Calculated properties

the reaction chd* → cyclo[CH2CHCHCHCHCH]* + H* on Ru(0001) precovered with 1.3 cod per nm², 1.59 nm² cell, chd: 1,3-cyclohexadiene, cod: 1,5-cyclooctadiene; r²SCAN+rVV10//rev-vdW-DF2 (remark: the same calculation in rev-vdW-DF2 missed its lab check on clean surfaces' barriers; the clean surface's cell may differ in width; the top lies below the separated reactants or products); energy of the transition state less that on the clean surface, both relative to the gas: 0.46 eV